Calculated properties

| Crystal | Functional | Sn-N distance (reacting bond in the first reactant) [Å] | Sn-N Mayer bond order (reacting bond in the first reactant) | Hirshfeld charge on the Sn in the first reactant [e] | H-I distance (reacting bond in the second reactant) [Å] | H-I Mayer bond order (reacting bond in the second reactant) |
|---|---|---|---|---|---|---|
| gas-phase protolysis Sn(N(CH3)2)4 + HI → Sn(N(CH3)2)3I + HN(CH3)2 | ωB97X-D3(BJ) | 2.01 | 0.87 | 0.66 | 1.61 | 0.99 |